First-principles data

compound & symmetry & system & functional & remark & result \\
\hline
CsTlZn2Sb2 & P-3m1 & (11-20) surface, 6.8 Å film & r2SCAN meta-GGA & - & valence band maximum below the vacuum level 3.66 eV \\
Ag3SiTe4 & I-42m, tetragonal & (100)-oriented surface, 12.3 Å thick film & r2SCAN meta-GGA & doubtful: the cells may differ in a second way, such as a distortion that only some of them made, so their differences needn't come from the stated change & γ_surf 0.31 J/m2 \\